First-principles data

Compound, Symmetry, Case, Method, Remark, Result
Ir, Fm-3m, "free-standing 3.11 nm thick (111) film, 14 atomic layers, with 7.8 H atoms/nm² adsorbed in an ordered layer on the top face", PBEsol + non-self-consistent spin-orbit coupling on rescaled r²SCAN geometries, -, density of states at the Fermi level (per atom of the conductor) 0.998 states/(eV atom)
Cu, Fm-3m, "randomly located carbon interstitial defects (C_i), concentration of 5.8 per 100 host sites", LDA on PBEsol geometries, -, density of states at the Fermi level 0.31 states/(eV atom)
Mo, Im-3m, "free-standing (110) nanofilm (thickness 0.67 nm), number of atomic layers N = 3", RPBE on rescaled r²SCAN geometries, -, density of states at the Fermi level 0.961 states/(eV atom)
RhAl, Pm-3m, "Rh lattice sites left vacant at random, 6.1 defects per 100 lattice sites, i.e. 12% of the Rh sublattice", PBEsol, -, density of states at the Fermi level 0.24 states/(eV atom)
RuSi, Pm-3m, "randomly located oxygen interstitial defects (O_i), concentration of 2.8 per 100 host sites", r²SCAN on PBEsol geometries, -, density of states at the Fermi level 0.16 states/(eV atom)
TiC, Fm-3m, "C lattice sites left vacant at random, 5.8 defects per 100 lattice sites, i.e. 12% of the C sublattice", r²SCAN on PBEsol geometries, -, density of states at the Fermi level 0.23 states/(eV atom)
CuAl2, I4/mcm, "randomly placed Al atoms on Cu sites, 2.9 per 100 lattice sites, or 9% of the Cu sites", LDA on PBEsol geometries, -, density of states at the Fermi level 0.32 states/(eV atom)
MoSi2, I4/mmm, "free-standing (101) nanofilm (thickness 0.59 nm), 6-atomic-layer slab, Si-terminated on both sides, unrelaxed spacing of 0.99 Å to the subsurface Mo layer", PBEsol + non-self-consistent spin-orbit coupling on rescaled r²SCAN geometries, -, density of states at the Fermi level 0.483 states/(eV atom)
RuAl, Pm-3m, "freestanding NW (wire axis ∥ [110], D = 1.52 nm), modeled as a periodic Al29Ru29 cell of 58 atoms", r²SCAN, "magnetic here, unlike the bulk, perhaps spuriously; functionals differ widely on its moments", density of states at the Fermi level 0.635 states/(eV atom)
WSi2, I4/mmm, "randomly placed W vacancies, 12.2 per 100 lattice sites, or 37% of the W sites", PBEsol, "many defects may have changed form on relaxing; a cell changed shape, which a film might not allow", density of states at the Fermi level 0.22 states/(eV atom)
CoSi, P2_13, "randomly located nitrogen interstitial defects (N_i), concentration of 6.2 per 100 host sites", PBEsol, "run without spin, though such a defect may be magnetic", density of states at the Fermi level 0.33 states/(eV atom)
MoP, P-6m2, "free-standing (0001) nanofilm (thickness 0.8 nm), atomic layers: 5, termination: P on both faces", r²SCAN, -, density of states at the Fermi level 1.06 states/(eV atom)
WC, P-6m2, "random substitution of tungsten by silicon, 5.9 defects per 100 lattice sites, i.e. 12% of the W sublattice", LDA on PBEsol geometries, some light atoms bonded to each other, density of states at the Fermi level 0.23 states/(eV atom)
Ru, P6_3/mmc, "free-standing (10-10) nanofilm (thickness 1.17 nm), slab of 10 atomic layers cleaved to leave Ru 0.78 Å above the underlying plane on each face", PBEsol on rescaled r²SCAN geometries, functionals differ widely on its moments, density of states at the Fermi level 1.25 states/(eV atom)
NiSi, Pnma, "free-standing 1.17 nm thick (010) film, 7 atomic layers, with 3.5 F atoms/nm² adsorbed in an ordered layer on the top face", r²SCAN, -, density of states at the Fermi level (per atom of the conductor) 0.305 states/(eV atom)
Al3Sc, Pm-3m, "Sc lattice sites left vacant at random, 5.8 defects per 100 lattice sites, i.e. 23% of the Sc sublattice", LDA on PBEsol geometries, -, density of states at the Fermi level 0.32 states/(eV atom)